DFT results

1. otherwise H-passivated Si(001)-2×1 surface with rebonded SB steps, reaction Si3H8(g) → SiH(SiH3)2* + H* (dissociative adsorption) at the two atoms of the upper terrace's last dimer (bare Si and bare Si), surface supercell of 4.73 nm²: transition-state theory on HSE06-D3(BJ)//r2SCAN+rVV10 (remark: r2SCAN+rVV10 missed its lab check on barriers) common logarithm of the rate constant in s⁻¹ for the adsorbed reactant to cross the barrier at 800 °C 11.1, common logarithm of the rate constant in s⁻¹ for the adsorbed reactant to cross the barrier at 1000 °C 11.3